Simulation summary

V4Mo3W [Fmmm]; OFR2; theoretical band gap: 0.00 eV
TaPd [P4/mmm]; DFT-r2SCAN; bulk modulus: 223 GPa
CsMgH3 [R-3m]; DD-RSH-CAM; theoretical band gap: 4.84 eV
Ti4AlSn [C2/m]; DFT-PBEsol; bulk modulus: 123 GPa